Simulation summary

Formula & Case & Functional & Remark & Result \\
\hline
amorphous indium gallium zinc oxide with an atomic ratio of In:Ga:Zn = 2:3:1 & Zn atom (bonded to 4 O at 1.89 to 2.30 Å), defect-free, quenched sample 5 & r2SCAN meta-GGA & such values missed their lab check; a learned potential made the glass & electric quadrupole interaction constant C_Q(⁶⁷Zn) 32.1 MHz; electric field gradient asymmetry parameter 0.61 \\
amorphous indium zinc oxide with an atomic In:Zn ratio of 1:2 & Zn atom (bonded to 4 O; 3.27 Å from the defect) at an O vacancy holding one H (charge +1; as H on metal; the missing O was bonded to 2 In and 2 Zn; nearest metals Zn at 1.9 Å, In at 2.1 Å, In at 2.2 Å, Zn at 2.7 Å and Zn at 3.4 Å) & HSE06 on r2SCAN geometries & such values missed their lab check; a learned potential made the glass; includes a lasting rearrangement of the glass & electric quadrupole interaction constant C_Q(⁶⁷Zn) 13.3 MHz \\
amorphous gallium zinc oxide with an atomic Ga:Zn ratio of 1:1 & Zn atom (bonded to 4 O; 2.94 Å from the defect) at interstitial H (charge +1; as a hydroxyl; nearest metals Ga at 2.4 Å, Ga at 2.5 Å, Ga at 2.6 Å, Zn at 2.9 Å and Zn at 3.1 Å) & r2SCAN meta-GGA & such values missed their lab check; a learned potential made the glass; includes a lasting rearrangement of the glass & electric quadrupole interaction constant C_Q(⁶⁷Zn) 13.5 MHz; electric field gradient asymmetry parameter 0.24 \\
amorphous gallium zinc oxide with an atomic Ga:Zn ratio of 1:2 & Zn atom (neighbours O at 1.90, 1.96 and 2.05 Å; H at 1.68 Å; nearest metal Zn at 2.79 Å; 1.68 Å from the defect) at an O vacancy holding two H (charge +2; as one H on metal and a hydroxyl; the missing O was bonded to 4 Zn; nearest metals Zn at 1.8 Å, Zn at 1.9 Å, Zn at 2.1 Å, Zn at 2.4 Å and Zn at 3.4 Å) & r2SCAN meta-GGA & such values missed their lab check; a learned potential made the glass; the sign means little, as η is near 1 & electric quadrupole interaction constant C_Q(⁶⁷Zn) -16.8 MHz; electric field gradient asymmetry parameter 0.95 \\
amorphous indium gallium zinc oxide with an atomic ratio of In:Ga:Zn = 1:3:6 & Zn atom (bonded to 4 O at 1.91 to 2.08 Å), defect-free, quenched sample 6 & HSE06 on r2SCAN geometries & such values missed their lab check; a learned potential made the glass & electric quadrupole interaction constant C_Q(⁶⁷Zn) -24.0 MHz \\
amorphous indium gallium zinc oxide with an atomic ratio of In:Ga:Zn = 4:2:3 & Zn atom (bonded to 3 O; to 4 O without the defect; 1.83 Å from the defect) at an O vacancy (charge 0; the missing O was bonded to 2 In and 2 Zn; nearest metals Zn at 1.8 Å, In at 1.9 Å, Zn at 2.1 Å, In at 2.4 Å and Ga at 3.4 Å) & LAK on r2SCAN geometries & such values missed their lab check; a learned potential made the glass & electric quadrupole interaction constant C_Q(⁶⁷Zn) -14.2 MHz \\
amorphous indium zinc oxide with an atomic In:Zn ratio of 1:5 & Zn atom (bonded to 4 O at 1.94 to 2.01 Å), defect-free, quenched sample 4 & HSE06 on r2SCAN geometries & such values missed their lab check; a learned potential made the glass & electric quadrupole interaction constant C_Q(⁶⁷Zn) 22.1 MHz \\
amorphous gallium zinc oxide with an atomic Ga:Zn ratio of 1:5 & Zn atom (with a share of the trapped electrons; neighbours O at 2.05, 2.06 and 2.14 Å; nearest metal Zn at 2.42 Å; 3.67 Å from the defect) at interstitial H (charge -1; as a hydroxyl; nearest metals Zn at 2.3 Å, Zn at 2.3 Å, Zn at 2.4 Å, Zn at 2.6 Å and Zn at 2.9 Å) & r2SCAN meta-GGA & such values missed their lab check; a learned potential made the glass; it may ionize in a larger cell; metals trap two of the electrons, and in HSE06 such forms are almost never as stable as charge +1; includes a lasting rearrangement of the glass & electric quadrupole interaction constant C_Q(⁶⁷Zn) 34.1 MHz; electric field gradient asymmetry parameter 0.05 \\
amorphous indium zinc oxide with an atomic In:Zn ratio of 1:3 & Zn atom (bonded to 4 O; 3.19 Å from the defect) at interstitial H (charge -1; as H on metal; nearest metals Zn at 1.6 Å, Zn at 1.7 Å, Zn at 2.8 Å, Zn at 3.1 Å and Zn at 3.2 Å) & LAK on r2SCAN geometries & such values missed their lab check; a learned potential made the glass; usually not the lowest form at this charge; includes a lasting rearrangement of the glass & electric quadrupole interaction constant C_Q(⁶⁷Zn) 11.9 MHz \\
amorphous indium gallium zinc oxide with an atomic ratio of In:Ga:Zn = 1:1:4 & Zn atom (bonded to 4 O; 3.15 Å from the defect) at an O vacancy holding one H (charge -1; as H on metal; the missing O was bonded to 2 Ga and 2 Zn; nearest metals Zn at 1.3 Å, Ga at 1.9 Å, Ga at 2.4 Å, Zn at 2.5 Å and Zn at 2.9 Å) & LAK on r2SCAN geometries & such values missed their lab check; a learned potential made the glass; metals trap two of the electrons, and in HSE06 such forms are almost never as stable as charge +1 & electric quadrupole interaction constant C_Q(⁶⁷Zn) 12.0 MHz \\
amorphous gallium zinc oxide with an atomic Ga:Zn ratio of 2:1 & Zn atom (bonded to 4 O; 3.37 Å from the defect) at an O vacancy holding one H (charge +1; as H on metal; the missing O was bonded to 2 Ga and 2 Zn; nearest metals Zn at 1.9 Å, Ga at 1.9 Å, Zn at 2.4 Å, Ga at 2.4 Å and Zn at 3.4 Å) & LAK on r2SCAN geometries & such values missed their lab check; a learned potential made the glass & electric quadrupole interaction constant C_Q(⁶⁷Zn) 17.2 MHz \\
amorphous In-Ga-Zn oxide (In:Ga:Zn = 2:1:3) & Zn atom (bonded to 4 O; 2.43 Å from the defect) at interstitial H (charge +1; as a hydroxyl; nearest metals Zn at 2.4 Å, In at 2.5 Å, Zn at 2.7 Å, In at 2.7 Å and Ga at 3.0 Å) & LAK on r2SCAN geometries & such values missed their lab check; a learned potential made the glass; includes a lasting rearrangement of the glass & electric quadrupole interaction constant C_Q(⁶⁷Zn) 23.6 MHz \\
amorphous indium gallium zinc oxide with an atomic ratio of In:Ga:Zn = 2:1:2 & Zn atom (bonded to 4 O; 3.89 Å from the defect) at an O vacancy holding one H (charge +1; as H on metal; the missing O was bonded to 2 In and 1 Zn; nearest metals In at 2.1 Å, Zn at 2.5 Å, Zn at 2.6 Å, In at 2.7 Å and Zn at 3.2 Å) & LAK on r2SCAN geometries & such values missed their lab check; a learned potential made the glass & electric quadrupole interaction constant C_Q(⁶⁷Zn) 28.6 MHz \\
amorphous InGaZnO4 of low density (5.53 g/cm³) & Zn atom (bonded to 4 O; 2.33 Å from the defect) at interstitial H (charge +1; as a hydroxyl; nearest metals Ga at 2.3 Å, Zn at 2.3 Å, Zn at 2.7 Å, Ga at 2.8 Å and In at 3.0 Å) & HSE06 on r2SCAN geometries & such values missed their lab check; a learned potential made the glass & electric quadrupole interaction constant C_Q(⁶⁷Zn) 16.7 MHz \\
amorphous indium gallium zinc oxide with an atomic ratio of In:Ga:Zn = 3:2:1 & Zn atom (bonded to 5 O at 1.99 to 2.27 Å), defect-free, quenched sample 3 & HSE06 on r2SCAN geometries & such values missed their lab check; a learned potential made the glass & electric quadrupole interaction constant C_Q(⁶⁷Zn) 7.9 MHz \\
amorphous indium gallium zinc oxide with an atomic ratio of In:Ga:Zn = 5:1:3 & Zn atom (bonded to 4 O; 3.54 Å from the defect) at an O vacancy holding one H (charge +1; as H on metal; the missing O was bonded to 2 In and 2 Zn; nearest metals Zn at 1.9 Å, Zn at 2.0 Å, In at 2.2 Å, In at 2.4 Å and Ga at 3.3 Å) & r2SCAN meta-GGA & such values missed their lab check; a learned potential made the glass & electric quadrupole interaction constant C_Q(⁶⁷Zn) 17.5 MHz; electric field gradient asymmetry parameter 0.57 \\
amorphous indium gallium zinc oxide with an atomic ratio of In:Ga:Zn = 10:1:1 & Zn atom (bonded to 5 O at 1.90 to 2.23 Å), defect-free, quenched sample 5 & r2SCAN meta-GGA & such values missed their lab check; a learned potential made the glass & electric quadrupole interaction constant C_Q(⁶⁷Zn) -18.7 MHz; electric field gradient asymmetry parameter 0.85 \\
amorphous indium zinc oxide with an atomic In:Zn ratio of 2:1 & Zn atom (bonded to 4 O; 3.24 Å from the defect) at an O vacancy holding two H (charge 0; as two H on metals; the missing O was bonded to 2 In and 2 Zn; nearest metals Zn at 2.1 Å, In at 2.3 Å, In at 2.5 Å, In at 3.0 Å and Zn at 3.3 Å) & HSE06 on r2SCAN geometries & such values missed their lab check; a learned potential made the glass; includes a lasting rearrangement of the glass; the sign means little, as η is near 1 & electric quadrupole interaction constant C_Q(⁶⁷Zn) 9.3 MHz \\
amorphous In-Zn oxide (In:Zn = 5:1) & Zn atom (bonded to 4 O; 2.36 Å from the defect) at two interstitial H from a split H2 (charge 0; as one H on metal and a hydroxyl; the metals nearest to either H are In at 1.8 Å, Zn at 2.3 Å, Zn at 2.4 Å, In at 2.8 Å and In at 2.8 Å) & r2SCAN meta-GGA & such values missed their lab check; a learned potential made the glass & electric quadrupole interaction constant C_Q(⁶⁷Zn) -28.7 MHz; electric field gradient asymmetry parameter 0.76 \\
amorphous indium gallium zinc oxide with an atomic ratio of In:Ga:Zn = 1:3:2 & Zn atom (bonded to 5 O; 2.56 Å from the defect) at interstitial H (charge -1; as a hydroxyl; nearest metals Ga at 2.5 Å, Zn at 2.5 Å, Zn at 2.6 Å, Ga at 2.7 Å and In at 2.9 Å) & LAK on r2SCAN geometries & such values missed their lab check; a learned potential made the glass; metals trap two of the electrons, and in HSE06 such forms are almost never as stable as charge +1; includes a lasting rearrangement of the glass & electric quadrupole interaction constant C_Q(⁶⁷Zn) -16.6 MHz \\